With r2SCAN meta-GGA, we obtain for Lu3In3SiF22 [Fm-3m] a density of 4.61 g/cm³, an energy above competing phases of 32 meV/atom and a cohesive energy of 5.03 eV/atom. Calculations on K3VO4 [I-42m] with r²SCAN, for one domain at 0 K yield a size of the longitudinal piezoelectric coefficient d along c of 0.0 pC/N.